First-principles data

r2SCAN predicts that MgP [P42/mnm] (remark: without LO-TO splitting) has a highest Γ-point phonon frequency of 447 cm-1.

r²SCAN+U predicts that V2SbP3O12 [C2/c] (remark: has imaginary modes; without LO-TO splitting) has a highest Γ-point phonon frequency of 1218 cm-1.

r2SCAN predicts that half-Heusler ZnNiSb (remark: without LO-TO splitting) has a highest Γ-point phonon frequency of 210 cm-1.

r2SCAN gives Y(CN2)F [P21/m] (remark: without LO-TO splitting) a highest Γ-point phonon frequency of 2098 cm-1.